First-principles data

Compound, Symmetry, Case, lab value, Method, Remark, Result
Hf3W3Mo2N8, Pm, -, -, PBEsol, -, calculated band gap Eg 0.00 eV
Pb4SSeTe2(010) surface, C2/m, 11.0 Å thick film, -, PBEsol, -, average nearest-neighbor distance 2.939 angstrom; extent of the slab's atomic coordinates along the surface normal 8.994 angstrom; shortest interatomic distance 2.786 angstrom
layered hexagonal AlN(0001) surface, -, 6.3 Å thick film, AlN (P63mc): electron affinity 1.9 eV, LDA, -, electron affinity χ 2.52 eV
ScInN2(110) surface, P4/mmm, 11.4 Å thick film, -, PBEsol, -, electron affinity χ 3.82 eV
MnCl3, P3_212, "two-dimensional crystal, 1-layer-thick film", -, rVV10, not the ground state, cleavage energy 0.20 J m⁻²
BiSb3Se2Te4, Cm, -, -, PBE+D3(BJ), -, average bond length from Te to its 3 closest atoms 3.075 angstrom
PtPdGe2, Pmn2_1, "V(Pt) (q = 0) center, 32-atom simulation cell", -, r2SCAN, -, D(E) averaged from about 0.4 eV below to about 0.4 eV above EF 0.282 states/eV per atom
HfGe2Si3N8, Cm, -, -, PET-OMat-S (machine-learned potential), -, B0 220 GPa
beta-MoSi2, P6222, -, "a = 4.613 Å (C40), density 6.32 g/cm³ (β, CrSi2 type)", PBEsol, -, a-axis lattice constant 4.573 angstrom; c 6.563 angstrom; D_calc 6.377 g/cm^3; average nearest-neighbor distance 2.550 angstrom; shortest interatomic distance 2.545 angstrom
HfZrSe6, -, two-dimensional crystal, -, PBE, -, ω_max(Γ) of the simulation cell 290.7 1/cm; E_mix (reference: ZrSe3 and HfSe3 sheets of the same type) 0.395 meV atom⁻¹
Hf2TaC3(001) surface, I4/mmm, 6.9 Å thick film, -, PBE, -, electron work function 3.33 eV
A15 Cr3Si, -, -, -, PBE, -, D(E) averaged from about 0.4 eV below to about 0.4 eV above EF 0.709 states/eV per atom